Computed values

## pristine Mo(110), Mo(C6H6)2 adsorbed on a full inhibitor layer of (dimethylamino)trimethylsilane (bound by SiMe3(NMe2) → SiC5H14N* + ½ H2; 2.0 per nm²), 1.54 nm² supercell
optB88-vdW//r2SCAN+rVV10 results
remark: not checked against measurements; a structure isn't fully relaxed
molecular E_ads, negative for exothermic adsorption: -0.77 eV

## reaction CoS2(g) + e⁻ → CoS(g) + S⁻(g)
CCSD(T)//ωB97X-D3(BJ) results
remark: not checked against measurements; a ground state's spin is unsure
reaction threshold energy from thermochemistry at 0 K: 0.43 eV

## gaseous Rh(OAc), name: (acetato)rhodium
B2GP-PLYP-D3(BJ)//ωB97X-D3(BJ) results
remark: not checked against measurements
ionization energy without geometry relaxation: 8.53 eV
first adiabatic ionization energy: 7.92 eV
vertical first electron affinity: 0.84 eV

## the gas-phase dissociative electron attachment e⁻ + C2F5CH=CH2 → C2F5 + C2H3⁻, parent molecule: 3,3,4,4,4-pentafluoro-1-butene
ωB97M-V//ωB97X-D3(BJ) results
remark: not checked against measurements
reaction threshold energy from thermochemistry at 0 K: 3.87 eV

## the (30-31)[1-210] symmetric tilt grain boundary in hcp Re
PBEsol with spin–orbit coupling + Landauer transport results
remark: the same calculation in r2SCAN missed its lab check; may depend on the cell's size
RA: 1.18 fΩ m²
mean reflection coefficient for electrons: 52.9 %
areal Landauer conductance: 0.4504 ×10¹⁵ S/m²

## amorphous In-Ga-Zn oxide (In:Ga:Zn = 5:1:6), Zn atom (bonded to 4 O and 1 H; to 5 O without the defect; 1.77 Å from the defect) at interstitial H (charge -1; as H on metal; nearest metals Zn at 1.7 Å, Zn at 1.8 Å, In at 2.6 Å, In at 2.9 Å and Ga at 3.0 Å)
r²SCAN results
remark: not checked against measurements; a learned potential made the glass; usually not the lowest form at this charge; without the cell's charged background, about 0.2 eV higher per unit of positive charge; with the core hole its sign may differ
Zn 1s binding energy shift in the initial-state approximation, relative to the Zn mean in the pristine film: 0.29 eV
Zn 1s BE shift (initial state only, same atom, defective minus pristine): 0.24 eV

## SnO2 (P42/mnm) with S on 3.12% of the O sites (1.7×10²¹ cm⁻³), periodic array of neutral dopants, at the undoped r2SCAN lattice, site symmetry m, no spin-orbit coupling
r²SCAN results
remark: not checked against measurements; another form is close in energy, and other methods may prefer it
shift of the conduction band minimum on doping, referenced to the host atomic cores: 0.167 eV
unfolded spectral weight of the conduction band minimum: 96 %
CBM weight on S: 2.6 %

## α-Ga2O3, N incorporated on the O sublattice, q = -1, defect density 1×10²⁰ cm⁻³, without phonon-carrier scattering
PBEsol (partly with r2SCAN force constants) + T-matrix and Boltzmann transport results
remark: the same calculation in r2SCAN missed its lab check on dopants that give free carriers
avg. phonon-defect scattering rate (ΔM only, f = 1.5 THz): 0.00020 ns⁻¹
avg. phonon-defect scattering rate (ΔM only, f = 2 THz): 0.00059 ns⁻¹
avg. phonon-defect scattering rate (ΔM only, f = 3 THz): 0.0026 ns⁻¹
avg. phonon-defect scattering rate (ΔM only, f = 4 THz): 0.0051 ns⁻¹
avg. phonon-defect scattering rate (ΔM only, f = 6 THz): 0.0042 ns⁻¹
avg. phonon-defect scattering rate (ΔM only, f = 8 THz): 0.27 ns⁻¹

## gas-phase reaction Ti(OMe)3(OiPr) → Ti(OMe)2(OiPr) + OMe
PBE0-D3(BJ) results
interatomic distance from titanium to the oxygen atom of the leaving ligand in the reactant: 1.795 Å
total Mayer-Wiberg bond order to the leaving ligand: 0.95
relaxed bond force constant k_relaxed for the bond that dissociates: 335 N/m
QTAIM charge of the leaving ligand in the reactant: -0.59 e
ΔE_elec for dissociation into unrelaxed fragments: 444 kJ mol⁻¹

## single Sr adatom on free-standing monolayer h-BN with a six-atom ring vacancy, at its adsorption site
r2SCAN+rVV10 results
Bader effective charge of Sr, positive for electron loss: 1.57 e
local magnetic moment on the Sr atom from Hirshfeld partitioning: 0.00 μ_B
total magnetic moment: 0 μ_B
shortest Sr-N distance: 2.58 Å
shortest Sr-B distance: 2.88 Å

## Si0.5Ge0.5(100)-(2×1) with one Cl per dimer atom, etch step (*Ge)2GeCl2 + HCl(g) → (*Ge)GeCl3 + *GeH (HCl breaking the Ge-Ge back bond; once the site has reacted with 1 Cl2), at a site where one Ge atom starts bonded to Cl at 2.14, Cl at 2.25, Ge at 2.43, Ge at 2.53 Å, 1.22 nm² cell
transition-state theory on HSE06-D3(BJ)//r2SCAN+rVV10 with a CCSD(T) cluster correction results
remark: r2SCAN+rVV10 missed its lab check on barriers; includes the strain of a crowded layer; one random arrangement of the alloy
common logarithm of the reaction frequency per free site in s⁻¹ at 25 °C, gas supplied at 1 Torr: -19.4
common logarithm of the reaction frequency per free site in s⁻¹ at 250 °C, gas supplied at 1 Torr: -9.6
common logarithm of the reaction frequency per free site in s⁻¹ at 600 °C, gas supplied at 1 Torr: -4.2
log10 k (k in s⁻¹) at 25 °C, starting from the adsorbed state: -13.9
log10 k (k in s⁻¹) at 250 °C, starting from the adsorbed state: -2.7

## titanium nitride TiN (Fm-3m), B trapped at a vacancy of N, B with 6 Ti neighbors, incl. vacancy formation, μ_B from α-B, μ_N from elemental N
r²SCAN results
remark: not checked against measurements
solution energy without ZPE correction: 2.57 eV

## polar orthorhombic (Pca21) HfO2 with Nd on 12.5% of the cation sites and compensating vacancies on 3.12% of the O sites, stress-free, one Hf28Nd4O62 SQS, monodomain, 1 = long axis, 3 = polarization direction with fluorite as the nonpolar reference
LDA results
remark: not checked against measurements; the polar phase is strongly distorted
elastic stiffness coefficient c44 (Voigt notation): 78 GPa
elastic stiffness coefficient c55 (Voigt notation): 72 GPa
elastic stiffness coefficient c66 (Voigt notation): 91 GPa

## gaseous carbon tetrafluoride (CF4), F atom (bonded to C; one of 4 alike), free gas-phase molecule
HSE06 ΔSCF on r2SCAN+rVV10 geometries results
F 1s ionization potential (IP, relative to vacuum, aligned to one experimental line): 695.42 eV
F 1s binding energy shift relative to F bonded to H in gas-phase HF: 1.11 eV

## O2Si (P3_121), alpha-quartz form, pure shear stress on (11-20) along [0001], cell otherwise relaxed
RPBE results
remark: the indices depend on the axes' setting, which may be turned 180° about c from the usual one; past the peak, where the crystal may have given way
true shear stress at a shear strain of 32.4%: 12.7 GPa

## monoclinic O2Zr (P2_1/c), defect pair of a H interstitial defect and Mg incorporated on the Zr sublattice, lowest formation energy configuration for each q
HSE results
remark: not checked against measurements
ΔE^f (q = -1, E_F = E_v, hydrostatic, ΔV/V_0 = -1.5%): 16 meV
ΔE^f (q = -1, E_F = E_v, hydrostatic, ΔV/V_0 = +1.5%): -8 meV
ΔE_form (-2% biaxial strain, (001) plane, q = -1, E_F at VBM): 95 meV
ΔE_form (+2% biaxial strain, (001) plane, q = -1, E_F at VBM): -75 meV
ΔE_f (q = -1, E_F = E_VBM) at -1% strain under uniaxial stress along [100]: 56 meV
ΔE_f (q = -1, E_F = E_VBM) at +1% strain under uniaxial stress along [100]: -56 meV